First-principles data

We ran DD-RSH-CAM on Cs4O5Sb2 (space group Cm, no. 8) and found that its theoretical largest spacing between adjacent energy levels near the Fermi level is 5.333 eV and its theoretical energy gap between occupied and unoccupied states is 5.333 eV. We ran MACE-MPA-0 (machine-learned potential) on neutral interstitial O in Nb3Ru5B2 (niobium ruthenium boride) (space group P4/mbm, no. 127) (40-atom cell, from the pure elements) and found that its defect formation energy is -0.91 eV. We ran HSE06 hybrid DFT on H12Li3NaO24Si8 (space group P1, no. 1) and found that its theoretical electronic band gap is 7.11 eV. When Na7Ag5Sb4O16 (space group P2) is calculated with SevenNet-0 (machine-learned potential), the elastic Debye temperature θ_D is 298.0 K. We ran DFT-LDA on the (11-20) surface of Ti-Cu-Al compound TiCuAl (space group P-6m2, no. 187) (10.5 Å film) and found that its work function Φ is 4.58 eV. When Pd3Au2In2Sn (space group R3m) is calculated with PET-OMAD-S (machine-learned potential), the heat of formation is -0.28 eV/atom. When neutral Cd on the Mg site in Cd2Mg2S3Te (space group Cmmm, no. 65) (32-atom cell) is calculated with DFT (PBEsol), the density of states within about 0.4 eV of the Fermi energy is 0.111 states/eV per atom. We ran TM on the (010) surface of Hf2TiMoN2 (hafnium titanium molybdenum nitride) (space group Amm2, no. 38) (7.5 Å film) and found that its density of states within about 0.2 eV of the Fermi energy is 0.724 states/eV per atom. We ran vdW-DF2 on an In dopant on a Zn site in Sr-Pt-Zn compound SrPtZn (space group P63/mmc, no. 194) (1 in 8) (remark: doubtful) and found that its density of states within about 0.4 eV of the Fermi energy is 0.370 states/eV per atom. When the (100) Cu2MnS4Si surface (space group I-42m, no. 121) (7.9 Å film) is calculated with WC, the maximum spin magnetic moment on a single atom is 3.853 μ_B. When a neutral Mg vacancy in MgMnSi (space group P4/nmm) (24-atom cell) is calculated with HSE06 hybrid DFT, the density of states within about 0.4 eV of the Fermi energy is 0.334 states/eV per atom, the spin polarisation in the vicinity of the Fermi level is 13.97 %, the total magnetic moment per cell is 25.41 μ_B and the maximum spin magnetic moment on a single atom is 3.323 μ_B. We ran vdW-DF-cx on the Zr-Ti-Sn compound Zr3Ti3Sn2 (space group Pm, no. 6) (remark: doubtful: it includes the strain energy of another functional's geometry) and found that its heat of formation is -0.32 eV/atom. When MoMnGaC (space group P63mc) is calculated with r2SCAN meta-GGA, the density of states within about 0.4 eV of the Fermi energy is 0.465 states/eV per atom, the spin polarisation in the vicinity of the Fermi level is -25.57 % and the maximum spin magnetic moment on a single atom is 2.419 μ_B. When O substituting for N (next to 6 Mo) in NbMo2CrN4 (space group P3m1) (1 in 16) is calculated with MS0, the density of states within about 0.4 eV of the Fermi energy is 0.524 states/eV per atom. When the (100) surface of V-Mo compound V10Mo (space group C2/m, no. 12) (10.6 Å film) is calculated with r2SCAN-L, the work function Φ is 3.63 eV. We ran r2SCAN meta-GGA on the Au-Ag-Ga compound Au8Ag3Ga2 (space group Cmmm, no. 65) and found that its unit-cell edge length a is 7.832 Å, its unit-cell parameter b is 15.58 Å and its unit-cell parameter c is 4.005 Å. We ran HSE03 on the (001) surface of Ti2TaSi6 (titanium tantalum silicide) (space group C222, no. 21) (19.6 Å film) (remark: doubtful: it includes the strain energy of another functional's geometry) and found that its γ_surf is 2.21 J m⁻². When the (100) surface of ScFeSi (space group I4/mmm) (7.7 Å film) is calculated with DFT (PBEsol), the γ_surf is 2.33 J m⁻². When the Hf-Ti-Mn-Ir compound Hf2Ti2Mn3Ir (space group Pmmm, no. 47) is calculated with vdW-DF-cx (remark: doubtful: it includes the strain energy of another functional's geometry), the mixing enthalpy with respect to Pmmm Hf4Mn3Ir and Pmmm Ti4Mn3Ir is 42.02 meV/atom. When the (111) surface of Ra-Sn compound Ra2Sn (space group Fm-3m, no. 225) (4.9 Å film) is calculated with DFT (PBEsol), the theoretical electronic band gap is 0.00 eV. We ran DFT (PBEsol) on FSSm (space group P4/nmm, no. 129) and found that its heat of formation is -2.80 eV/atom. When the (11-20) Cs2S3TeY2 surface (space group P3m1, no. 156) (6.2 Å film) is calculated with r2SCAN+D3(BJ), the theoretical smallest direct gap is 1.902 eV. We ran PET-OMAD-S (machine-learned potential) on Zr3TaSe8 (space group R-3m) (remark: doubtful: it includes the strain energy of another functional's geometry) and found that its heat of formation is -1.19 eV/atom. We ran MS0 on Hg substituting for Zn (next to 4 Ir and 6 Zn) in LaIr4Zn8 (space group C2/m) (1 in 16) and found that its density of states within about 0.4 eV of the Fermi energy is 0.418 states/eV per atom.